Crystal & Space group & Method & Remark & Highest optical phonon frequency at Γ [1/cm] \\
\hline
VCaAs2O8 & C2/m & DFT-PBEsol & without LO-TO splitting & 907 \\
Ca2SrN2 & P-3m1 & PET-OMat-S (machine-learned potential) & without LO-TO splitting & 378 \\
Ni5Si & P-62m & DFT-PBEsol & without LO-TO splitting & 336 \\
Mg5Rh6Cu & Immm & PET-MAD-S 1.6 (machine-learned potential) & without LO-TO splitting & 337 \\